Computed values

| formula | symmetry | theory | volume per atom [Å³ per atom] |
|---|---|---|---|
| TiSnS4 | P2221 | PET-MAD-S 1.6 (machine-learned potential) | 27.2 |